Calculated properties

rMS-RPBEl gives MoCrAs3P in Cm (remark: doubtful: it includes the strain energy of another functional's geometry) an energy of mixing from MoCrAs4 and MoCrP4 in the Cm structure of -7.572 meV/atom.
DFT (PBEsol) predicts that a neutral vacant tungsten site (VW) in Ir2FeW in P4/mmm (32-atom cell, chemical potentials of the pure elements) has a defect formation energy of 2.69 eV.